LaAuO<sub>2</sub> [R-3m] (+1.5% (0001) biaxial strain) was studied in DFT-LDA, where its calculated direct band gap equals 2.364 eV.
Li<sub>2</sub>BeSnS<sub>4</sub> [I-4] was studied in HSE12s, where its calculated direct band gap equals 3.762 eV.
CuCdGaS<sub>3</sub> [Cm] was studied in r2SCAN0, where its calculated direct band gap equals 2.324 eV.
YScN2 [P3m1] was studied in optB88-vdW (remark: doubtful: the gap is so narrow that the bands may be crossed or inverted), where its calculated direct band gap equals 0.712 eV.